| Formula | System | Method | Remark | Static dielectric constant perpendicular to c at fixed strain | Clamped static relative permittivity along the c axis |
|---|---|---|---|---|---|
| Zn and Mo co-doped wurtzite GaN (6.25% and 2.08% of cation sites, respectively) | σ = 0, single SQS configuration, Ga44Zn3MoN48 | DFT (LDA) | not checked against measurements | 10.53 | 12.14 |
| wurtzite AlN doped with La (8.33% of all cation sites), with the dopants filling adjacent c-planes in sequence | fully relaxed Al44La4N48 supercell | DFT (PBEsol) | - | 10.30 | 11.73 |
| wurtzite-type Al0.67Sc0.33N with lanthanum substituted on 12.5% of the cation sites | σ = 0, single SQS configuration, Al26Sc16La6N48 | hybrid DFT (HSE06) | - | 11.67 | 15.46 |
| wurtzite-type ZnO with magnesium substituted on 66.7% of the cation sites | (0001) film, in-plane biaxial strain +2%, a single quasi-random Mg32Zn16O48 configuration | DFT (PBEsol) | not checked against measurements | 6.84 | 9.03 |
| Y-doped wurtzite AlN with Y on 25% of cation sites, confined to alternate (0001) planes | fully relaxed Al36Y12N48 supercell | hybrid DFT (HSE06) | - | 9.97 | 10.44 |
| Mg and Si co-doped wurtzite AlN (16.7% and 16.7% of cation sites, respectively) | (0001) film, in-plane biaxial strain +2%, a single quasi-random Al32Mg8Si8N48 configuration | DFT (LDA) | not checked against measurements | 8.84 | 10.23 |
| wurtzite-type AlN with dysprosium substituted on 8.33% of the cation sites | σ = 0, single SQS configuration, Al44Dy4N48 | DFT (PBEsol) | - | 8.95 | 10.88 |
| wurtzite AlN with Ga on 16.7% of the cation sites and Gd on 16.7% of the cation sites | stress-free, one quasi-random Al32Ga8Gd8N48 cell | DFT (PBEsol) | - | 10.32 | 12.32 |
| wurtzite-type GaN with boron substituted on 8.33% of the cation sites | σ = 0, single SQS configuration, Ga44B4N48 | hybrid DFT (HSE06) | not checked against measurements | 9.44 | 10.59 |
| wurtzite Al0.75Sc0.25N doped with Mg on 6.25% of cation sites and charge-compensated by vacancies on 2.08% of the N sites | σ = 0, single SQS configuration, Al33Sc12Mg3N47 | DFT (r2SCAN) | - | 9.21 | 12.79 |
| wurtzite GaN with Zn on 12.5% of the cation sites and compensating vacancies on 4.17% of the N sites | stress-free, one quasi-random Ga42Zn6N46 cell | hybrid DFT (HSE06) | not checked against measurements | 9.18 | 10.19 |
| wurtzite Al0.67Sc0.33N with Mg on 8.33% of the cation sites and O on 8.33% of the anion sites | stress-free, one quasi-random Al28Sc16Mg4N44O4 cell | r2SCAN+rVV10 | - | 9.28 | 14.20 |
| wurtzite-type AlN with gadolinium substituted on 33.3% of the cation sites | (0001) film, in-plane biaxial strain +1%, a single quasi-random Al32Gd16N48 configuration | r2SCAN+rVV10 | not checked against measurements | 10.97 | 14.35 |
| wurtzite-type Al0.75Sc0.25N with yttrium substituted on 16.7% of the cation sites | (0001) film, in-plane biaxial strain 0%, a single quasi-random Al28Sc12Y8N48 configuration | DFT (r2SCAN) | not checked against measurements | 10.36 | 14.39 |
| Mg and Ti co-doped wurtzite AlN (16.7% and 16.7% of cation sites, respectively) | (0001) film, in-plane biaxial strain -3%, a single quasi-random Al32Mg8Ti8N48 configuration | DFT (LDA) | not checked against measurements | 9.47 | 11.15 |
| wurtzite-type Al0.67Sc0.33N with gallium substituted on 8.33% of the cation sites | (0001) film, in-plane biaxial strain +2%, a single quasi-random Al28Sc16Ga4N48 configuration | r2SCAN+rVV10 | not checked against measurements | 9.90 | 15.13 |